formula; space group; case; theory; remark; result
inverse spinel Mg2SnO4; Imma; N on O's site, site 8i at 0.23 0.25 0.0; r²SCAN with HSE06 band edges; -; "number of unpaired electrons (q = +1) 2; number of unpaired electrons (q = 0) 1; number of unpaired electrons (q = -1) 0.00"
Hf3O3N2; Cm; O on N's site, site 2a at 0.16 0 0.51; r²SCAN with HSE06 band edges; further charges may be stable; "number of unpaired electrons (q = +1) 0.00; number of unpaired electrons (q = 0) 1"
Ba4Nb2TeO12; R3m; interstitial O; r²SCAN with HSE06 band edges; further charges may be stable; "number of unpaired electrons (q = +4) 0.00; number of unpaired electrons (q = +3) 1; number of unpaired electrons (q = +1) 1; number of unpaired electrons (q = 0) 0.00; number of unpaired electrons (q = -2) 0.00"
magnesium scandium selenide spinel; -; Zr_{Sc}; r²SCAN with HSE06 band edges; -; "number of unpaired electrons (q = +1) 0.00; number of unpaired electrons (q = 0) 1"
calcium metagermanate garnet; -; F_{O}, Wyck. 16f, x/a = 0.07, y/b = 0.33, z/c = 0.03; r²SCAN with HSE06 band edges; -; "number of unpaired electrons (q = +1) 0.00; number of unpaired electrons (q = 0) 1; number of unpaired electrons (q = -1) 0.00"
La5Li5Si4N12; P-4b2, #117; Cr_{Li}, Wyckoff 2c, x = 0, y = 0.5, z = 0; r²SCAN with HSE06 band edges; -; "number of unpaired electrons (q = +5) 0.00; number of unpaired electrons (q = +4) 1; number of unpaired electrons (q = +3) 2; number of unpaired electrons (q = +2) 3; number of unpaired electrons (q = +1) 4; number of unpaired electrons (q = 0) 5"
Nd4Na5Si4O16F; I-4, #82; V_{F}; r²SCAN with HSE06 band edges; further charges may be stable; "number of unpaired electrons (q = +1) 0.00; number of unpaired electrons (q = 0) 1; number of unpaired electrons (q = -1) 0.00"
Sn2ZnCdCu4S8; P-42m, #111; V_{Sn}, 1d site at (0.5, 0.5, 0); r²SCAN with HSE06 band edges; further charges may be stable; "number of unpaired electrons (q = +1) 1; number of unpaired electrons (q = 0) 0.00; number of unpaired electrons (q = -2) 0.00"